Calculated properties

1. Pb2HgO2Cl2 [C2/m]: rev-vdW-DF2 theoretical density 7.74 g/cm^3